formula; space group; system; theory; remark; result
gaseous AlCl2(NiPr2); -; -; PBE0-D3(BJ); -; "dipole moment 2.77 D; HOMO energy -6.72 eV; computed HOMO-LUMO gap 5.97 eV; zero-point energy 522.4 kJ/mol; standard entropy at 298 K 481 J/(mol K); harmonic wavenumber of the strongest infrared band 597 cm-1"
cubic Au1 Li1 Mg1 Sn1; No. 216; relaxed using the r2SCAN functional; PBEsol + Boltzmann transport with a constant mean free path; "the same calculation in r2SCAN missed its lab check; the lattice has imaginary phonons at 295 K in one or more functionals"; "apparent carrier density from the size of the mean Hall coefficient at 295 K 3.80 ×10²² cm⁻³; Hall mobility at 295 K per nm of mean free path 0.647 cm²/(V s)"
amorphous SiO2 with 4.1 OH per nm²; -; inhibitor layer of butyl(dimethylamino)dimethylsilane (bound by SiMe2(nBu)(NMe2) + H* → SiC6H15* + C2H7N), 1.45 nm² cell; rev-vdW-DF2//r2SCAN+rVV10; "r2SCAN+rVV10 missed its lab check on layers' densities and losses; one patch of a glass that a learned potential made; the slab has a lower form"; saturation coverage (until sites run out or further molecules gain over 0.6 eV less than the first) 2.1 molecules per nm²
amorphous InGaZnO4 (a-InGaZnO4); -; "O atom (bonded to 1 Ga and 2 Zn; 3.42 Å from the defect) at interstitial H (charge -1; as a hydroxyl; nearest metals Ga at 2.2 Å, Zn at 2.4 Å, Ga at 2.4 Å, In at 2.9 Å and Ga at 3.0 Å)"; r2SCAN; "such values missed their lab check; a learned potential made the glass; metals trap two of the electrons, and in HSE06 such forms are almost never as stable as charge +1; includes a lasting rearrangement of the glass"; "quadrupole coupling C_Q of ¹⁷O 5.32 MHz; field-gradient asymmetry η 0.68"
the gas-phase dissociative ionization e⁻ + SnHBr2 → SnHBr + Br⁺ + 2 e⁻; -; -; PBE0-D3(BJ)//ωB97X-D3(BJ); not checked against measurements; thermochemical threshold energy at 0 K 13.79 eV
HfO2 in the tetragonal P42/nmc structure with Y replacing 6.25% of the cations, charge-balanced by vacancies on 1.56% of the O sites; -; polar-phase (001) in-plane lattice, ε_∥ = -1%, this phase in its lowest-energy epitaxial orientation, single quasirandom Hf30Y2O63 supercell; LDA; not checked against measurements; "shortest edge of the pseudocubic cell 4.943 Å; middle edge of the pseudocubic cell 5.039 Å; longest edge of the pseudocubic cell 5.142 Å"
rock salt Ga0.75Sc0.25N with In on 4.17% of the cation sites; -; stress-free, one quasi-random Ga34Sc12In2N48 cell; r2SCAN+rVV10; -; volume per cation site 20.01 Å³
hexagonal tantalum disilicide (TaSi2); No. 180; solute Ru atoms, chemical potentials bounded by the elemental phases or spontaneous vacancy formation, competing compounds not considered; RPBE on r2SCAN geometries; not checked against measurements; "equilibrium activation energy of diffusion as an interstitial, from its most stable site (Ta-rich) 3.93 eV; equilibrium activation energy of diffusion as an interstitial, from its most stable site (Si-rich) 5.22 eV"
oxygen vacancy in amorphous indium–gallium–zinc oxide (In:Ga:Zn atomic ratio 2:1:2); -; S5 (161-atom structural model); HSE06 (relaxed in HSE06); "a learned potential made the glass; not checked against measurements; the RPA puts such levels lower in energy; corrected for the glass's own relaxation"; transition level below conduction band (+2/0, between each charge's most stable site) -0.30 eV
CH2CHC(C)O* + O* → CHCHC(C)O* + OH* step on the (321) surface of Mo; -; -; harmonic transition-state theory on rev-vdW-DF2; this method missed its lab check on barriers; "log10 of the forward rate constant in s⁻¹ (200 °C, per site at unit coverages) 1.8; log10 of the forward rate constant in s⁻¹ (300 °C, per site at unit coverages) 3.7; log10 of the forward rate constant in s⁻¹ (400 °C, per site at unit coverages) 5.0; log10 of the backward rate constant in s⁻¹ (300 °C, per site at unit coverages) 4.8"
elementary step CH3CH2C* → CH3CHC* + H* over the silicon-terminated (021) facet of C49-phase TiSi2 (axis convention a < c < b); -; -; RPBE//rev-vdW-DF2; not checked against measurements; reaction energy (each species adsorbed separately) 0.41 eV
solid C10H30O3Si7 (SMILES C[Si]12O[Si]3(C)[Si](C)(C)[Si](C)(O1)[Si](C)(C)[Si](C)(O2)[Si]3(C)C); -; 2 formula units per primitive cell of the C2/m molecular crystal; r2SCAN-D4//rev-vdW-DF2; the same calculation in rev-vdW-DF2 missed its lab check on differences between like compounds; "static sublimation energy (no vibrations) 103.4 kJ/mol; sublimation enthalpy at 298 K (estimated as the static energy minus 2RT) 98.5 kJ/mol; D4 dispersion part of the static sublimation energy 78.7 kJ/mol"
monoclinic zirconium dioxide; -; As dopant on an O site, charge 0, spin 1/2, on the O site with 3 Zr at a mean 2.09 Å, about C1 symmetry, nucleus: O with 4 Zr at 2.14 to 2.36 Å, 3.02 Å from the atom with the most spin; PBEsol on HSE06 geometries; this charge is never the stable one; "isotropic ¹⁷O hyperfine coupling a -13.1 MHz; axial ¹⁷O hyperfine coupling b (A∥ = a + 2b) -3.22 MHz; quadrupole coupling eQVzz/h of ¹⁷O -0.93 MHz; net spin on the atom (in its Voronoi cell) 0.027 electrons"
rhombohedral BTO; -; F at an interstitial site; r2SCAN; -; "Bader charge of the F atom (defect charge +1) -0.81 e; Bader charge of the F atom (defect charge -1) -0.78 e"
the reactant complex of the gas-phase abstraction WOCl4 + SiCl3 → WOCl3 + SiCl4; -; doublet; PW6B95-D3(BJ)//ωB97X-D3(BJ); "not checked against measurements; strong spin-orbit coupling is left out"; enthalpy at 298 K relative to the separated reactants -33.6 kJ/mol
NH/Ge(100) adsorption system, bare p(2×2) substrate with buckled dimers; -; molecularly adsorbed at 0.78 per nm²; r2SCAN+rVV10; "this method missed its lab check; at best metastable, as a reacted form is lower in r2SCAN+rVV10"; adsorption energy (negative if bound) -3.67 eV